| crystal | symmetry | case | method | remark | Einstein frequency along the stiffest axis (all other atoms fixed) [cm⁻¹] | middle principal Einstein frequency of the atom with the rest of the lattice held fixed [cm⁻¹] | Einstein wavenumber along the softest principal axis (all other atoms fixed) [cm⁻¹] |
|---|---|---|---|---|---|---|---|
| low quartz (silicon(IV) oxide) | - | substitutional tin impurity at the silicon site neighboring a native oxygen interstitial (Sn$_{Si}$–O$_{i}$), charge 0, C1 symmetry, atom: the defect's O, with 1 O and 1 Sn as neighbours | r2SCAN | - | 642 | 603 | 149 |
| 4H-carborundum | No. 186 | substitutional oxygen impurity at the carbon site neighboring a substitutional titanium impurity at the silicon site (O$_{C}$–Ti$_{Si}$), 4H polytype, charge 0, Cs symmetry, atom: the defect's O, with 2 Si and 1 Ti as neighbours | r2SCAN | the ground state's spin is unsure | 740 | 553 | 319 |